[GGA-PBEsol] RuCo (R-3m, no. 166): density of states N(E) averaged over approximately EF ± 0.2 eV = 1.327 states/eV per atom, mean carrier speed at the Fermi energy = 4.152 10⁵ m/s, spin polarization near the Fermi level = -15.93 %, max. atomic spin moment ms = 1.124 μB, relative total energy (P3m1 phase taken as zero) = 78.79 meV atom⁻¹
[GGA-PBEsol] MgAg6 (I4/mmm, no. 139), -1% uniaxial strain along [100]: cell volume per atom = 17 Å3/atom
[GGA-PBE] KNbS3 (R3m, no. 160): hole effective mass mh* harmonically averaged over directions = 0.684 m_0, single-crystal elastic constant C11 = 77.24 GPa, single-crystal elastic constant C12 = 34.58 GPa, single-crystal elastic constant C13 = 24.71 GPa, single-crystal elastic constant C33 = 62.34 GPa
[HSE] HfSiN2O (Cm): calculated band-gap energy = 4.4 eV
[GGA-PBE] Mg3Zn2O5 (R-3m, no. 166): a-axis length = 3.030 Å, unit-cell parameter c = 37.10 Å, density = 4.791 g/cm³, nearest-neighbor distance averaged over all atoms = 2.134 Å, minimum first-shell coordination distance d_min of Mg = 2.116 Å, largest Mg–ligand distance in the first coordination shell = 2.135 Å
[GGA-PBE] In2SbAsSe3Te3, sheet: IP = 5.4 eV
[GW (G0W0 from PBE)] NaCl, +1.5% uniaxial strain along [111]: calculated smallest direct gap = 8.063 eV; vs experiment: unstrained NaCl (rock salt, Fm-3m): band gap = 8.75 eV (mostly low-temperature values)
[GGA-PBEsol] PbSiC2 (P3m1, no. 156): enthalpy of formation = 0.9 eV per atom